DFT results

According to PBEsol, monoclinic Ni2CaO4 [C2/c] has a unit-cell edge length a of 7.937 Å, a lattice parameter b of 9.450 Å and a lattice constant c of 5.612 Å.
At the PBE level, rhombohedral SnMgN2 (11-20) [R3m] (8.4 Å thin film) (remark: doubtful: it includes the strain energy of another functional's geometry) shows a surface formation energy of 1.42 J/m².
At the PBEsol level, v_N^× in delta′-NbN (supercell size: 36 atoms, chemical potential limit: N-rich) shows an E_form of 3.15 eV.
At the PBEsol level, Ca3As2O8 [R-3m] shows a one-third of the trace of the high-frequency dielectric tensor of 3.544, a zero-frequency electronic refractive index (directional average) of 1.883 and a linear birefringence (e-ray index minus o-ray index) of 0.017.
According to PBE, v_Mg^× (site 2 of 2) in trigonal Zn3CdMg2S6 [P3m1] (36-atom simulation cell) has a mean radial displacement of the defect's first coordination shell (positive outward) of -0.035 Å and a maximum atomic displacement in the host lattice of 0.080 Å.
At the LAK level, a neutral As-on-Pd antisite (next to 2 As and 2 P) in Sr2Pd4As2SbP [P4mm] (30-atom cell, from the pure elements) (remark: doubtful: it includes the strain energy of another functional's geometry) shows an E_form of 2.05 eV.
Measurements on bulk Pd0.5Co0.5 (alloy) find a band gap of 0 eV (metallic, no gap). At the PBEsol level, monoclinic PdCo (001) [C2/m] (17.5 Å thin film) shows a calculated band gap of 0.00 eV.
At the PBE level, monoclinic Ni3Pt (100) [C2/m] (8.5 Å thin film) shows a workfunction of 5.22 eV.
At the LDA level, a (100)-oriented film of VO2 (film thickness ~11 Å) shows a unit-cell edge length a of 2.723 Å, a lattice parameter b of 4.534 Å, a mean nearest-neighbor separation of 1.825 Å and a geometric thickness (center to center of the outermost atoms) of 11.01 Å.
According to LDA (VWN), orthorhombic Mo2W (001) [Fmmm] (20.2 Å thin film) (remark: doubtful: it includes the strain energy of another functional's geometry) has a surface formation energy of 3.32 J/m².
At the LDA level, the (110) surface of Cd2SSe [P4/mmm] (10.9 Å film) shows a surface formation energy of 0.40 J/m².
According to PBEsol, gamma-TaNO (100) (18.7 Å thin film) has a mean nearest-neighbor separation of 1.933 Å, a height difference between the highest and lowest nuclei in the film of 17.11 Å and a shortest interatomic distance of 1.883 Å.